First-principles data

compound, space group, system, method, remark, "distance from Ge to its nearest atom (in the bulk, charge +1) [Å]", "Löwdin charge of Ge (in the bulk, charge +1) [e]"
indium monophosphide, #216, "substitutional Ge on the In site at the In core of a Lomer dislocation, Burgers vector 1/2⟨110⟩, line along ⟨110⟩, glide plane (001), core structure: 5/7 ring, one defect per 16.7 Å of line", DFT (r2SCAN), the crystal between the cell's cores is strongly sheared, 2.38, 0.35